Q: What does r2SCAN give for Ni5Lu [P6/mmm, #191]?
A: The intraband plasma frequency is 4.55 eV, the rms Fermi velocity ⟨v_F²⟩^(1/2) is 3.78 ×10⁵ m/s, the bulk resistivity × electron mean free path is 10.2 ×10⁻¹⁶ Ω m², the ω_p,min is 4.40 eV, the largest principal plasma frequency is 4.84 eV and the figure of merit ρλ along the optimal transport axis is 8.55 ×10⁻¹⁶ Ω m².

Q: What does r2SCAN give for Ir5RhHf6 [C2/m, #12]?
A: The intraband plasma frequency is 3.39 eV, the rms Fermi velocity ⟨v_F²⟩^(1/2) is 4.85 ×10⁵ m/s, the bulk resistivity × electron mean free path is 22.1 ×10⁻¹⁶ Ω m², the ω_p,min is 2.33 eV, the largest principal plasma frequency is 4.00 eV and the figure of merit ρλ along the optimal transport axis is 15.4 ×10⁻¹⁶ Ω m².

Task: estimate the r2SCAN result for SnPtCoSc [F-43m, #216].
Answer: intraband plasma frequency 3.16 eV, rms Fermi velocity ⟨v_F²⟩^(1/2) 5.38 ×10⁵ m/s, bulk resistivity × electron mean free path 27.9 ×10⁻¹⁶ Ω m² and spin polarisation of the current 83 %

Q: What does r2SCAN give for AlZnPt2Co2Ti2 [P-4m2, #115]?
A: The intraband plasma frequency is 2.90 eV, the rms Fermi velocity ⟨v_F²⟩^(1/2) is 3.62 ×10⁵ m/s, the bulk resistivity × electron mean free path is 22.1 ×10⁻¹⁶ Ω m², the ω_p,min is 2.74 eV, the largest principal plasma frequency is 2.98 eV and the figure of merit ρλ along the optimal transport axis is 21.5 ×10⁻¹⁶ Ω m².

Q: What does r2SCAN give for Co3MnTa2 [R-3m, #166]?
A: The intraband plasma frequency is 2.80 eV, the rms Fermi velocity ⟨v_F²⟩^(1/2) is 1.85 ×10⁵ m/s, the bulk resistivity × electron mean free path is 13.6 ×10⁻¹⁶ Ω m², the ω_p,min is 2.53 eV, the largest principal plasma frequency is 2.93 eV and the figure of merit ρλ along the optimal transport axis is 12.5 ×10⁻¹⁶ Ω m².

Q: What does r2SCAN give for Ni8GaGe2 [C2/m]?
A: The intraband plasma frequency is 4.24 eV, the rms Fermi velocity ⟨v_F²⟩^(1/2) is 3.29 ×10⁵ m/s, the bulk resistivity × electron mean free path is 9.83 ×10⁻¹⁶ Ω m², the ω_p,min is 4.03 eV, the largest principal plasma frequency is 4.50 eV and the figure of merit ρλ along the optimal transport axis is 8.76 ×10⁻¹⁶ Ω m².

Task: estimate the r2SCAN result for InMgBa2 [Cmcm, #63].
Answer: intraband plasma frequency 2.19 eV, rms Fermi velocity ⟨v_F²⟩^(1/2) 3.43 ×10⁵ m/s, bulk resistivity × electron mean free path 37.6 ×10⁻¹⁶ Ω m², ω_p,min 1.44 eV, largest principal plasma frequency 2.70 eV and figure of merit ρλ along the optimal transport axis 27.1 ×10⁻¹⁶ Ω m²

Q: What does r2SCAN give for Nd2CeLa3N6 [C2/m, #12]?
A: The intraband plasma frequency is 2.70 eV, the rms Fermi velocity ⟨v_F²⟩^(1/2) is 4.53 ×10⁵ m/s, the bulk resistivity × electron mean free path is 31.3 ×10⁻¹⁶ Ω m², the ω_p,min is 2.60 eV, the largest principal plasma frequency is 2.86 eV and the figure of merit ρλ along the optimal transport axis is 27.9 ×10⁻¹⁶ Ω m².

Task: estimate the r2SCAN result for RhPt2MgO6 [Cmmm, #65].
Answer: intraband plasma frequency 2.13 eV, rms Fermi velocity ⟨v_F²⟩^(1/2) 2.27 ×10⁵ m/s, bulk resistivity × electron mean free path 36.0 ×10⁻¹⁶ Ω m², ω_p,min 0.67 eV, largest principal plasma frequency 3.48 eV and figure of merit ρλ along the optimal transport axis 17.0 ×10⁻¹⁶ Ω m²

Task: estimate the r2SCAN result for NiTi4Hf [P4/mmm, #123].
Answer: intraband plasma frequency 3.62 eV, rms Fermi velocity ⟨v_F²⟩^(1/2) 2.84 ×10⁵ m/s, bulk resistivity × electron mean free path 11.3 ×10⁻¹⁶ Ω m², ω_p,min 3.11 eV, largest principal plasma frequency 3.85 eV and figure of merit ρλ along the optimal transport axis 9.87 ×10⁻¹⁶ Ω m²

Q: What does r2SCAN give for Rh3La3Si2 [Pnma, #62]?
A: The intraband plasma frequency is 1.24 eV, the rms Fermi velocity ⟨v_F²⟩^(1/2) is 1.55 ×10⁵ m/s, the bulk resistivity × electron mean free path is 55.6 ×10⁻¹⁶ Ω m², the ω_p,min is 1.00 eV, the largest principal plasma frequency is 1.36 eV and the figure of merit ρλ along the optimal transport axis is 47.8 ×10⁻¹⁶ Ω m².

Task: estimate the r2SCAN result for Rh5CoV6 [Immm, #71].
Answer: intraband plasma frequency 4.55 eV, rms Fermi velocity ⟨v_F²⟩^(1/2) 3.28 ×10⁵ m/s, bulk resistivity × electron mean free path 8.78 ×10⁻¹⁶ Ω m², ω_p,min 4.14 eV, largest principal plasma frequency 5.04 eV and figure of merit ρλ along the optimal transport axis 6.82 ×10⁻¹⁶ Ω m²

Q: What does r2SCAN give for In2YBa [P4/mmm, #123]?
A: The intraband plasma frequency is 4.12 eV, the rms Fermi velocity ⟨v_F²⟩^(1/2) is 5.83 ×10⁵ m/s, the bulk resistivity × electron mean free path is 18.5 ×10⁻¹⁶ Ω m², the ω_p,min is 3.12 eV, the largest principal plasma frequency is 4.54 eV and the figure of merit ρλ along the optimal transport axis is 15.4 ×10⁻¹⁶ Ω m².

Q: What does r2SCAN give for Sc6In2N [Fm-3m]?
A: The intraband plasma frequency is 2.36 eV, the rms Fermi velocity ⟨v_F²⟩^(1/2) is 2.30 ×10⁵ m/s, the bulk resistivity × electron mean free path is 21.4 ×10⁻¹⁶ Ω m² and the spin polarisation of the current is 34 %.

Task: estimate the r2SCAN result for ordered ScAs0.2P0.8 [I4/m, #87].
Answer: intraband plasma frequency 2.70 eV, rms Fermi velocity ⟨v_F²⟩^(1/2) 7.31 ×10⁵ m/s, bulk resistivity × electron mean free path 49.9 ×10⁻¹⁶ Ω m², ω_p,min 2.67 eV, largest principal plasma frequency 2.72 eV and figure of merit ρλ along the optimal transport axis 49.3 ×10⁻¹⁶ Ω m²

Q: What does r2SCAN give for IrRh2Fe2Y2B4 [Fmmm, #69]?
A: The intraband plasma frequency is 2.58 eV, the rms Fermi velocity ⟨v_F²⟩^(1/2) is 2.88 ×10⁵ m/s, the bulk resistivity × electron mean free path is 23.2 ×10⁻¹⁶ Ω m², the ω_p,min is 2.35 eV, the largest principal plasma frequency is 2.89 eV and the figure of merit ρλ along the optimal transport axis is 20.2 ×10⁻¹⁶ Ω m².

Task: estimate the r2SCAN result for Ni5Sb2 [C2/m, #12].
Answer: intraband plasma frequency 4.24 eV, rms Fermi velocity ⟨v_F²⟩^(1/2) 3.54 ×10⁵ m/s, bulk resistivity × electron mean free path 10.2 ×10⁻¹⁶ Ω m², ω_p,min 3.83 eV, largest principal plasma frequency 4.53 eV and figure of merit ρλ along the optimal transport axis 9.38 ×10⁻¹⁶ Ω m²

Task: estimate the r2SCAN result for In2AuLa3 [P4/mmm, #123].
Answer: intraband plasma frequency 3.76 eV, rms Fermi velocity ⟨v_F²⟩^(1/2) 4.56 ×10⁵ m/s, bulk resistivity × electron mean free path 18.7 ×10⁻¹⁶ Ω m², ω_p,min 3.67 eV, largest principal plasma frequency 3.95 eV and figure of merit ρλ along the optimal transport axis 16.3 ×10⁻¹⁶ Ω m²

Q: What does r2SCAN give for In2Au7Ge2 [C2/m, #12]?
A: The intraband plasma frequency is 4.94 eV, the rms Fermi velocity ⟨v_F²⟩^(1/2) is 8.04 ×10⁵ m/s, the bulk resistivity × electron mean free path is 17.4 ×10⁻¹⁶ Ω m², the ω_p,min is 4.50 eV, the largest principal plasma frequency is 5.59 eV and the figure of merit ρλ along the optimal transport axis is 14.0 ×10⁻¹⁶ Ω m².

Task: estimate the r2SCAN result for In2Ag2Mg2La [R-3m, #166].
Answer: intraband plasma frequency 4.69 eV, rms Fermi velocity ⟨v_F²⟩^(1/2) 6.48 ×10⁵ m/s, bulk resistivity × electron mean free path 15.0 ×10⁻¹⁶ Ω m², ω_p,min 3.90 eV, largest principal plasma frequency 5.05 eV and figure of merit ρλ along the optimal transport axis 13.1 ×10⁻¹⁶ Ω m²

Task: estimate the r²SCAN+U result for Ni4ZnO6 [Cmcm, #63].
Answer: intraband plasma frequency 1.30 eV, rms Fermi velocity ⟨v_F²⟩^(1/2) 1.70 ×10⁵ m/s, bulk resistivity × electron mean free path 53.7 ×10⁻¹⁶ Ω m², ω_p,min 0.89 eV, largest principal plasma frequency 1.80 eV and figure of merit ρλ along the optimal transport axis 31.2 ×10⁻¹⁶ Ω m²

Q: What does r2SCAN give for Ga2Fe3 [R-3m, #166]?
A: The intraband plasma frequency is 3.90 eV, the rms Fermi velocity ⟨v_F²⟩^(1/2) is 4.12 ×10⁵ m/s, the bulk resistivity × electron mean free path is 15.9 ×10⁻¹⁶ Ω m², the ω_p,min is 3.60 eV, the largest principal plasma frequency is 4.46 eV and the figure of merit ρλ along the optimal transport axis is 13.0 ×10⁻¹⁶ Ω m².

Q: What does r2SCAN give for Cr3MnCu2S8 [Pmna, #53]?
A: The intraband plasma frequency is 1.59 eV, the rms Fermi velocity ⟨v_F²⟩^(1/2) is 2.17 ×10⁵ m/s, the bulk resistivity × electron mean free path is 45.2 ×10⁻¹⁶ Ω m², the ω_p,min is 1.51 eV, the largest principal plasma frequency is 1.73 eV and the figure of merit ρλ along the optimal transport axis is 38.0 ×10⁻¹⁶ Ω m².

Task: estimate the r2SCAN result for Fe2Ni9Ga [P4/mmm].
Answer: intraband plasma frequency 4.91 eV, rms Fermi velocity ⟨v_F²⟩^(1/2) 4.62 ×10⁵ m/s, bulk resistivity × electron mean free path 12.1 ×10⁻¹⁶ Ω m², ω_p,min 4.60 eV, largest principal plasma frequency 5.05 eV and figure of merit ρλ along the optimal transport axis 11.4 ×10⁻¹⁶ Ω m²